Simulation summary

Compound; System; Theory; Remark; Result
Ge(001)-(2×1):Cl surface, apart from the reacting sites; reaction SiH3CH3(g) → SiH3* + CH3* (dissociative adsorption) at the two atoms of one dimer (bare Ge and bare Ge), 2.56 nm² surface cell; rev-vdW-DF2//r²SCAN+rVV10; "r2SCAN+rVV10 missed its lab check on barriers; a higher saddle may lie on the way"; "activation barrier (from the adsorbed state) 1.73 eV; transition-state energy (relative to the separated reactants) 0.90 eV; reverse barrier 2.30 eV"
(101) face of α-cristobalite (SiO₂) bearing 4.9 single silanols (≡Si–OH) per square nanometre; "reaction O-SiHCl2* + H2O2 → O-SiHCl(OOH)* + HCl (co-reactant's ligand exchange; following O-H* + SiHCl3 → O-SiHCl2* + HCl; the grafted Si is bonded to one O of the surface), 1.63 nm² supercell"; HSE06-D3(BJ)//r²SCAN+rVV10; "r2SCAN+rVV10 missed its lab check on barriers; a higher saddle may lie on the way"; "activation barrier (from the adsorbed state) 0.64 eV; transition-state energy (relative to the separated reactants) 0.03 eV; reverse barrier (from the adsorbed products) 0.47 eV"
β-Si₃N₄(0001) terminated with 6.0 NH₂ and 6.0 NH groups per nm²; "reaction Al-N-H* + AlMe3 → Al-N-AlMe2* + CH4 (next cycle's ligand exchange; following N-H* + AlMe3 → N-AlMe2* + CH4 and then N-AlMe2* + NH3 → N-AlMe(NH2)* + CH4 and then N-AlMe(NH2)* + NH3 → N-Al(NH2)2* + CH4; the grafted Al is bonded to one N and two NH2 of the surface), 1.50 nm² supercell"; r²SCAN+rVV10; "this method missed its lab check on barriers; other bonds change too"; "activation barrier (from the adsorbed state) 1.10 eV; transition-state energy (relative to the separated reactants) -0.70 eV; reverse barrier (from the adsorbed products) 1.80 eV"
Si(100)-2×1 with the dangling bond of every dimer atom saturated by one F; etch step (*Si)2(*SiF)SiF + Cl2(g) → (*Si)2SiClF + *SiClF (Cl2 breaking the Si-Si dimer bond), 1.18 nm² surface cell; HSE06-D3(BJ)//r²SCAN+rVV10; "r2SCAN+rVV10 missed its lab check on barriers; a lower path may exist; for an etchant aimed at that atom, though a free one may go elsewhere"; "activation barrier (from the adsorbed state) 0.54 eV; transition-state energy (relative to the separated reactants) 0.33 eV; overall barrier (largest rise from any state to a later one) 0.54 eV"
otherwise clean GaAs(110); reaction C2H5* + H* → C2H6(g) (recombinative desorption) at two top atoms that face each other across a trough (Ga-C2H5 and As-H), 1.35 nm² cell; HSE06-D3(BJ)//r²SCAN+rVV10; r2SCAN+rVV10 missed its lab check on barriers; "activation barrier 1.09 eV; reverse barrier (from the adsorbed products) 1.91 eV"
NH₂/H-terminated GaN(101̄0) (one NH₂ per surface Ga, one H per surface N); etch step *Ga + *NH2 + HCl(g) + H2O(g) → *Ga-Cl + H2O(g) + NH3(g) (HCl turning NH2 into NH3, with H2O as the proton's relay), 0.99 nm² surface cell; RPBE//r²SCAN+rVV10; "not checked against measurements; a higher saddle may lie on the way; a lower path may exist; the saddle covers only a later part of the step"; "activation barrier (from the start of the path) 1.18 eV; transition-state energy (relative to the separated reactants) 0.05 eV"